aminated m-HfO2(001) surface with bridging NH2 and bridging OH coverages of 3.8 and 3.8 nm⁻², respectively, surface Hf atom (bonded to 6 O, and to F of the adsorbate; 1.6 Å below the adsorbate-free surface's top heavy atom) beside reacted NF3 (split into F2N (on N) and F (on Hf)), coverage 0.95 per nm²
functional: PBEsol ΔSCF on r²SCAN+rVV10 geometries
remark: its lab check passed, but had no case like this; the surface is metastable, as it has a lower form; other products may be lower; less sure for a transition metal in a compound
Hf 4f7/2 relative binding energy (substrate line set to zero): 0.21 eV